crystal & space group & case & functional & remark & result \\
\hline
Ag4Pt3 & R3, rhombohedral & gold dopant on a silver site (Au(Ag)) (site 1 of 2), 1-in-16 replacement & vdW-DF3-opt2 & - & energy of substitution -0.06 eV \\
Hf2Sc8Zr & P-1, triclinic & tantalum dopant on a scandium site (Ta(Sc)) (next to 2 Hf, 9 Sc and 1 Zr), 1-in-24 replacement & optB88-vdW & doubtful: it includes the strain energy of another functional's geometry & energy of substitution 0.44 eV \\
HfTaTe2Se2 & P2/m & - & rev-vdW-DF2 & - & density of electronic states g(E) within roughly 0.4 eV on either side of the Fermi level 0.442 states/eV per atom \\
PtS10Sn4 & P-3m1, trigonal & phosphorus dopant on a sulfur site (P(S)) (site 3 of 5), 1-in-30 replacement & r²SCAN+rVV10 & - & M_tot per cell 1 μ_B; maximum atom-resolved spin moment 0.445 μ_B \\
Nb3Te2 & I4/mmm, tetragonal & 2D sheet, 1-layer & HSE06+D3(BJ) & - & calculated band-gap energy 0.00 eV \\
TiTaWAl & F-43m & (110) surface, 6.7 Å film & r²SCAN+SOC & - & density of electronic states g(E) within roughly 0.2 eV on either side of the Fermi level 0.613 states/eV per atom \\
Pt3S2O2 & P4232 & - & r2SCAN & doubtful & density of electronic states g(E) within roughly 0.4 eV on either side of the Fermi level 0.783 states/eV per atom \\
C5Ta2Ti3 & R-3m, rhombohedral & - & HSE06 & - & density of electronic states g(E) within roughly 0.4 eV on either side of the Fermi level 0.198 states/eV per atom \\
Cu5Pd7(1 0 0) surface & C2/m, monoclinic & t_film = 10.8 Å & vdW-DF-cx & - & workfunction 5.04 eV \\
BaCs2Hg2S4 & C2/m, monoclinic & - & r2SCAN & - & Hill-averaged shear modulus GH 12.11 GPa; Hill Young's modulus EH 30.74 GPa; Hill-averaged Poisson ratio 0.269; isotropic aggregate VP 2.694 km/s; polycrystalline shear wave velocity 1.514 km/s; Debye temperature (elastic) 157.1 K \\
InSiTe3 & P-31m, trigonal & beryllium dopant on a tellurium site (Be(Te)), 1-in-18 replacement & rVV10 & - & energy of substitution 2.26 eV \\
Sc5Ag4Al & P4/mmm & - & PBEsol & - & density of electronic states g(E) within roughly 0.2 eV on either side of the Fermi level 0.765 states/eV per atom; Hill-averaged shear modulus GH 36.98 GPa; Hill Young's modulus EH 97.55 GPa; C11 117.0 GPa; C12 75.51 GPa; C13 76.74 GPa \\